Computed values

[DFT-r2SCAN] BaHg in Pm-3m: volume = 36.1 A^3/atom
[DFT-r2SCAN] AlB2BiO6(111) slab in C2: E_surf = 0.86 J/m^2
[G0W0 with spin-orbit coupling] bixbyite indium oxide in Ia-3: calculated energy band gap = 2.90 eV; vs measured: optical gap 3.71 eV (bixbyite)
[RPBE] rock-salt zirconium nitride(100) slab, slab: large: E_ad of H using RPBE = -0.02 eV
[DFT-r2SCAN] Ba4CdSn11O16 in Pm, (10-1) surface: E_surf = 0.37 J/m^2
[DFT-r2SCAN] GeSr4Zn3 in Pmm2: volume = 30.9 A^3/atom
[DFT-r2SCAN] AlCoSc(021) slab in Cmcm: E_surf = 1.81 J/m^2
[DFT-r2SCAN] TiW3 in Immm, (011) surface: E_surf = 3.34 J/m^2
[DFT-r2SCAN] antiperovskite Ca3OPb: magnetic moment = 0.00 μ_B/atom
[r2SCAN, at 300 K with vibrations] InIr2Zr in I4/mmm: phonon-corrected volume V at room temperature from the r2SCAN meta-GGA = 17.22 A^3/atom
[r2SCAN+rVV10] tetragonal AuCsI3 perovskite in I4/mmm: mass per unit volume = 5.83 g cm⁻³, signed distance to the hull of all other phases (positive above) = -48 meV/atom, E_coh per atom = 2.61 eV per atom
[DFT-r2SCAN] Y3Rh2Si3 in Cmcm: magnetic moment = 0.00 μ_B/atom
[DFT-r2SCAN] Cu3Mg2Zn in R-3m: shear modulus = 44 GPa, Young's modulus of elasticity = 116 GPa
[DFT-r2SCAN] Ba3S7Ta2 in I4/mmm: shear modulus = 39 GPa, Young's modulus of elasticity = 101 GPa
[DFT-r2SCAN] Mo12N9Ne in Imm2, no spin: heat of formation = -0.05 eV per atom
[DFT-r2SCAN] Si3Yb5 in I4/mcm: volume = 24.3 A^3/atom